DFT results

compound  symmetry  theory  remark  formation energy per atom [eV atom⁻¹]
ordered AlAs0.5Sb0.5  No. 156  PBEsol  -  -0.25
cobalt palladium silicide CoPdSi2  No. 4  PBE  doubtful: it includes the strain energy of another functional's geometry  -0.32
Ti3Ni3GeSi2  No. 174  PBE  -  -0.76
Cu3TaSe2Te2  No. 35  PET-OMat-S (machine-learned potential)  -  -0.39
niobium vanadium gallium germanide Nb3V3GaGe  No. 146  PBE  -  -0.21
ordered Ga0.875In0.125P  No. 156  PBEsol  -  -0.36
calcium titanium bismuth oxide Ca2TiBiO6  No. 225  SevenNet-0 (machine-learned potential)  -  -2.29
niobium molybdenum tantalum sulfide NbMo2TaS8  No. 187  PET-OMat-S (machine-learned potential)  doubtful: it includes the strain energy of another functional's geometry  -0.93
lanthanum iron cobalt silicide La2FeCoSi2  No. 115  r²SCAN  doubtful: it includes the strain energy of another functional's geometry  -0.55
Tb2CoGa12 intermetallic  No. 125  PBE  -  -0.35
AlBN2  C2/m  PET-OMAD-S (machine-learned potential)  doubtful: it includes the strain energy of another functional's geometry  -0.87
ordered Ge0.25Si0.75C  No. 38  PET-MAD-S 1.6 (machine-learned potential)  -  -0.16
BaPb3Al2Bi2O12  I4mm  r2SCAN+rVV10  -  -1.83
TiZr3Se4Te4  No. 156  PBE+D3(BJ)  -  -1.07
ordered Nb0.5Ta0.5Si  No. 123  LDA  doubtful: it includes the strain energy of another functional's geometry  -0.15
Sn2C5Si  No. 160  PW91  -  1.10